Calculated properties

Crystal; Space group; Method; Result
Mn2IrGa; P4/mmm; r2SCAN; "Ir–Ga nearest-neighbor distance 2.66 Å; closest Mn–Mn contact distance 2.66 Å"
RbCdAs; P63/mmc; r²SCAN+rVV10; splitting of the top two valence bands 0.00 eV